DFT-PBE predicts that a phosphorus substitutional on sulfur (P_{S}) (site 1 of 3) in hexagonal AgLa3SiS7 (space group P63) (7.14% P) has a total magnetic moment per cell of 0.999 Bohr magnetons and a largest local spin magnetic moment μ_spin of 0.264 Bohr magnetons.

WC predicts that a neutral Al vacancy (6-fold site) in GaAlO3 (space group Cm) (30-atom cell) has a total magnetic moment per cell of 3 Bohr magnetons and a largest local spin magnetic moment μ_spin of 0.549 Bohr magnetons.

DFT (LDA) predicts that a tin substitutional on antimony (Sn_{Sb}) in orthorhombic AlGaAsSb (space group Pmm2) (under -3% of biaxial strain in the (001) plane ({001} on the underlying tetragonal axes), 1 in 8) (remark: doubtful) has a total magnetic moment per cell of 0.000 Bohr magnetons and a largest local spin magnetic moment μ_spin of 0.000 Bohr magnetons.

DFT-PBEsol predicts that a neutral gallium vacancy defect (Vac_{Ga}) (site 1 of 2) in trigonal GaIn2N3 (space group P3m1) (36-atom cell) (remark: doubtful: the moment doesn't fit the electron count, so bands are partly filled on this k-mesh) has a total magnetic moment per cell of 2.75 Bohr magnetons and a largest local spin magnetic moment μ_spin of 0.469 Bohr magnetons.

RPBE predicts that a chlorine substitutional on sulfur (Cl_{S}) in β-BiKS2 (1 in 14) (remark: doubtful) has a total magnetic moment per cell of 0.222 Bohr magnetons and a largest local spin magnetic moment μ_spin of 0.044 Bohr magnetons.

r2SCAN+D3(BJ)-ATM gives a silicon substitutional on nitrogen (Si_{N}) (site 7 of 8) in rhombohedral In2Sc5YN8 (space group R3m) (1 in 24) a total magnetic moment per cell of 1 Bohr magnetons and a largest local spin magnetic moment μ_spin of 0.180 Bohr magnetons.

DFT-PBE gives Si substituting for Ga in a sheet of GaSe (under +2% of biaxial strain in its plane, 1 in 18) (remark: doubtful) a total magnetic moment per cell of 0.493 Bohr magnetons and a largest local spin magnetic moment μ_spin of 0.025 Bohr magnetons.

RPBE gives a cobalt substitutional on iron (Co_{Fe}) in alpha-FeBiO3 (1 in 6) a total magnetic moment per cell of 1 Bohr magnetons and a largest local spin magnetic moment μ_spin of 3.796 Bohr magnetons.

DFT (LDA) gives a hydrogen substitutional on oxygen (H_{O}) (site 3 of 3) in orthorhombic VTlO3 (space group Pbcm) (1 in 24) a total magnetic moment per cell of 1 Bohr magnetons and a largest local spin magnetic moment μ_spin of 0.907 Bohr magnetons.

DFT-r2SCAN gives a neutral rubidium vacancy defect (Vac_{Rb}) in perovskite-type NbRbO3 (space group Amm2) (30-atom cell) a total magnetic moment per cell of 0.999 Bohr magnetons and a largest local spin magnetic moment μ_spin of 0.108 Bohr magnetons.

DFT-PBE gives a silicon substitutional on nitrogen (Si_{N}) in tetragonal Li4NH (space group I41/a) (1 in 10) a total magnetic moment per cell of 0.999 Bohr magnetons and a largest local spin magnetic moment μ_spin of 0.189 Bohr magnetons.

WC gives a neutral zinc vacancy defect (Vac_{Zn}) in orthorhombic SnZnCdO4 (space group Pmma) (28-atom cell) a total magnetic moment per cell of 1.997 Bohr magnetons and a largest local spin magnetic moment μ_spin of 0.504 Bohr magnetons.